Calculated properties

Q: What does HSE06 give for ZnSiSbAs (C2, #5) (3 + 3 superlattice)?
A: The calculated energy gap is 1.06 eV.

Task: estimate the PBEsol result for Hf2Zr2RuRh3 (Cm) (2 + 2 superlattice).
Answer: calculated energy gap 0.00 eV